amorphous InGaZnO4 (cooled at 270 K/ps), O atom (neighbours In at 2.05 Å (which has 5 O), In at 2.08 Å (5 O), Zn at 2.14 Å (5 O)), defect-free, quenched sample 4, 1 eV broadening, energy scale calibrated to ZnO's measured peak
functional: r2SCAN with a full core hole
remark: such values missed their lab check; a learned potential made the glass
O K-edge absorption onset at a cross section of 0.25 Mb: 530.68 eV
centre of gravity of the oxygen K-edge X-ray absorption spectrum over 528–548 eV: 538.02 eV
photon energy of the 1st of 3 absorption maxima at the oxygen K edge: 532.9 eV
energy of the 2nd of 3 peaks in the O K-edge XANES: 536.4 eV
photon energy at the 3rd of 3 O K-edge absorption maxima: 538.1 eV